First-principles data

Crystal, Space group, System, Functional, Largest Lu–ligand distance in the first coordination shell [angstrom], Strain perpendicular to the (100) plane [%]
Lu3AlO6, Cmc21, +1.2% biaxial strain in the (100) plane, HSE, 2.548, -0.646
M'-LuTaO4, P2/c, "(100) biaxial strain, ε = -1%", r²SCAN, 2.486, 0.622